[one-shot HSE06 on r2SCAN+rVV10 orbitals and geometries] a free-standing (101) film of 5 cation layers cut from tetragonal (P42/nmc) HfO2, indexed on a 3.6 × 3.6 × 5.2 Å cell, at -1.5% biaxial strain, bare (remark: not checked against measurements; the k-mesh can miss a band edge): bulk-referenced electron affinity (average of the two surfaces) = 2.12 eV
[one-shot HSE06 on r2SCAN+rVV10 orbitals and geometries] slab model of the orthorhombic Pca21 ZrO2 (101) surface (free-standing, 4 cation layers), polar axis c, with 1 × (OH⁻ added on the positive face and H⁺ added on the negative face) per 37 Å² cell (remark: not checked against measurements; sensitive to the arrangement of H; the k-mesh can miss a band edge): electron affinity of the P+ face measured from the bulk E_C = 1.50 eV, EA (bulk band edge, negative polar face) = 1.70 eV